Simulation summary

| crystal | symmetry | case | functional | remark | electron work function [eV] |
|---|---|---|---|---|---|
| magnesium yttrium nitride MgY3N | No. 167 | (10-10) surface, 7.9 Å film | GGA-PBEsol | - | 2.9 |
| intermetallic TaW2Mo4(110) surface | No. 107 | 8.9 Å film | r²SCAN | - | 4.7 |
| palladium tin antimonide Pd6SnSb2 | No. 189 | (10-10) surface, 6.4 Å film | r²SCAN | - | 4.5 |
| MoPd2 | R-3m | (10-11) surface, 11.9 Å film | BLYP | - | 4.4 |
| intermetallic MnCo4(110) surface | No. 87 | 11.6 Å film | LDA | - | 4.8 |
| intermetallic VRuRhZn(110) surface | No. 216 | 4.2 Å film | r²SCAN | - | 4.9 |
| intermetallic TaRh(101) surface | No. 123 | 13.7 Å film | LDA | - | 4.7 |
| Ru2PtCuAl2 | Cmmm | (100) surface, 8.3 Å film | r2SCAN+D3(BJ)-ATM+SOC | - | 4.9 |
| intermetallic MgYHgTl(110) surface | No. 216 | 10.2 Å film | GGA-PBEsol | - | 4.0 |
| intermetallic Sr2LaRh(11-20) surface | No. 160 | 4.1 Å film | N12 | doubtful: the cells may differ in a second way, such as a distortion that only some of them made, so their differences needn't come from the stated change | 2.1 |
| intermetallic Ca2Pt2In(100) surface | No. 15 | 9.7 Å film | HSE | - | 3.3 |
| intermetallic IrNiCu2(110) surface | No. 99 | 5.5 Å film | HSE | - | 4.7 |